With r²SCAN+rVV10, we obtain for a surface Si atom (bonded to 3 O, and to O of the adsorbate; 1.4 Å below the adsorbate-free surface's top heavy atom) beside the adsorbed product of the step OH* + CF3COOH → O2CCF3* + H2O on α-cristobalite SiO₂(101) slab with single (Q3) silanols at a coverage of 4.9 nm⁻² (coverage 0.61 per nm²) (remark: the product may have lower forms) a shortest Si–O bond of 1.60 Å, a maximum bond distance r_max(Si–O) of 1.61 Å and a r(Si_surf–O_ads) of 1.67 Å.